[LAK ΔSCF on r2SCAN geometries] amorphous InGaZnO4 of low density (4.75 g/cm³), Ga atom (neighbours O at 1.82, 1.82, 1.85 and 1.90 Å; nearest metal Zn at 3.25 Å; 3.27 Å from the defect) at interstitial H (charge +1; as a hydroxyl; nearest metals Ga at 2.5 Å, Ga at 2.7 Å, In at 2.8 Å, Ga at 3.3 Å and Ga at 3.9 Å) (remark: not checked against measurements; a learned potential made the glass; includes a lasting rearrangement of the glass; without the cell's charged background, about 0.2 eV higher per unit of positive charge): core-level Ga 2p binding-energy shift (relative to its element's mean in the defect-free film) = -0.34 eV